the transition state of the gas-phase protolysis Cu(dmap)2 + CH3CH(CH3)OH → Cu(CH3CH(CH3)O)(dmap) + Hdmap, doublet path; Hdmap: 1-dimethylamino-2-propanol, dmap: 1-dimethylamino-2-propoxide
functional: ωB97X-D3(BJ)
imag. freq. (abs. value): 272 1/cm
Hirshfeld group charge Q of the atoms originating from the first reactant: 0.25 e
net spin population on the first reactant fragment: 1.00

oxidative addition (OA) saddle point of the gas-phase reaction RhCl(CO) + HBr → RhHBrCl(CO), triplet pathway
functional: ωB97X-D3(BJ)
imag. freq. (abs. value): 507 1/cm
Hirshfeld group charge Q of the atoms originating from the first reactant: 0.10 e
net spin population on the first reactant fragment: 1.83

transition state of the gas-phase ligand metathesis of W(CH3)6 with Zn(C2H5)2 yielding W(C2H5)(CH3)5 and Zn(C2H5)(CH3), singlet pathway, elementary step 2 of 2
functional: ωB97X-D3(BJ)
imag. freq. (abs. value): 73 1/cm
C–Zn distance for the extra bond between the two reactants: 2.57 Å
MBO of the extra C–Zn bond between the two reactants: 0.13
Hirshfeld group charge Q of the atoms originating from the first reactant: -0.08 e

oxidative addition (OA) saddle point of the gas-phase reaction RuCl2(CO)2 + N2H4 → Ru(NH2)2Cl2(CO)2, singlet pathway, elementary step 2 of 2
functional: ωB97X-D3(BJ)
remark: spin-contaminated
imag. freq. (abs. value): 730 1/cm
Hirshfeld group charge Q of the atoms originating from the first reactant: -0.16 e
magnitude of the net spin population on the first reactant's atoms: 0.49

TS of the protolysis SnCl4(g) + H2O2(g) → Sn(OOH)Cl3(g) + HCl(g), singlet-state reaction
functional: ωB97X-D3(BJ)
imag. freq. (abs. value): 553 1/cm
Hirshfeld group charge Q of the atoms originating from the first reactant: -0.03 e

activated complex of the insertion SiH2Cl2(g) + GeH2(g) → GeH2ClSiH2Cl(g), singlet-state reaction
functional: ωB97X-D3(BJ)
imag. freq. (abs. value): 164 1/cm
Hirshfeld group charge Q of the atoms originating from the first reactant: -0.03 e

TS of the silylation NiCl2(g) + SiHCl3(g) → Ni(SiCl3)Cl(g) + HCl(g), triplet pathway
functional: ωB97X-D3(BJ)
imag. freq. (abs. value): 561 1/cm
Ni–H distance for the extra bond between the two reactants: 1.81 Å
MBO of the extra Ni–H bond between the two reactants: 0.18
Ni–Cl distance for the extra bond between the two reactants: 2.48 Å
MBO of the extra Ni–Cl bond between the two reactants: 0.36
Hirshfeld group charge Q of the atoms originating from the first reactant: -0.14 e

TS of the protolysis ZrCl3F(g) + HF(g) → ZrCl2F2(g) + HCl(g), singlet-state reaction
functional: ωB97X-D3(BJ)
imag. freq. (abs. value): 499 1/cm
Hirshfeld group charge Q of the atoms originating from the first reactant: 0.04 e

transition state of the gas-phase abstraction MoHCp(CO)3 + CH3 → MoCp(CO)3 + CH4, on the S = 1/2 spin surface
functional: ωB97X-D3(BJ)
imag. freq. (abs. value): 156 1/cm
Hirshfeld group charge Q of the atoms originating from the first reactant: -0.02 e
net spin population on the first reactant fragment: 0.15

third transition state in the aqueous cleavage of the Ti-O bond of Ti(OH)3-OSi(OH)3 (a cluster model of a silicate of Ti) by HF, 3 further explicit waters, etchant at 1 mol/L, a path on which the metal first binds the new group; at this point: Ti-O breaks
functional: B3LYP-D4/C-PCM
unsigned wavenumber of the imaginary mode: 42 1/cm

the transition state of the gas-phase ligand exchange TiI4 + Ga(CH3)3 → Ti(CH3)I3 + Ga(CH3)2I, singlet path, step 1 of 2
functional: ωB97X-D3(BJ)
imag. freq. (abs. value): 72 1/cm
Hirshfeld group charge Q of the atoms originating from the first reactant: 0.15 e